First-principles data

Calculations on $\mathrm{Ir_{Ga}}$ in gallium phosphide GaP (in its lowest form at each charge) with hybrid DFT (HSE06) (remark: not checked against measurements) yield a formation enthalpy change ΔH$_{f}$ of the defect (q = +1, E$_{F}$ = E$_{VBM}$) at -1.5% hydrostatic volumetric strain of -25 meV, a formation enthalpy change ΔH$_{f}$ of the defect (q = +1, E$_{F}$ = E$_{VBM}$) at +1.5% hydrostatic volumetric strain of 24 meV, a formation energy shift for q = +1 at E$_{F}$ = E$_{V}$ under -2% in-plane biaxial strain on (001), energetically preferred orientation of -74 meV, a formation energy shift for q = +1 at E$_{F}$ = E$_{V}$ under +2% in-plane biaxial strain on (001), energetically preferred orientation of 98 meV, a ΔE$_{form}$ (-1% strain, uniaxial stress ∥ [110], q = +1, E$_{F}$ at VBM, most stable orientation) of 35 meV and a ΔE$_{form}$ (+1% strain, uniaxial stress ∥ [110], q = +1, E$_{F}$ at VBM, most stable orientation) of -7 meV.
Calculations on $\mathrm{V_{Al}}$-$\mathrm{Ge_{Al}}$ in α-Al$_{2}$O$_{3}$ [R$\bar{3}$c] (in its lowest form at each charge) with hybrid DFT (HSE06) (remark: the spin is unsure; the supercell may bias an open shell's anisotropy; not checked against measurements) yield a formation energy relative to the unstrained crystal at -1.5% hydrostatic volume strain, defect charge 0 of 99 meV, a formation energy relative to the unstrained crystal at +1.5% hydrostatic volume strain, defect charge 0 of -110 meV, a ΔE$_{form}$ (-2% biaxial strain, (001) plane, q = 0) of 40 meV, a ΔE$_{form}$ (+2% biaxial strain, (001) plane, q = 0) of -187 meV, a change in defect formation energy at -1% strain under uniaxial stress along [100] for charge state 0, most favorable orientation of 1 meV and a change in defect formation energy at +1% strain under uniaxial stress along [100] for charge state 0, most favorable orientation of -43 meV.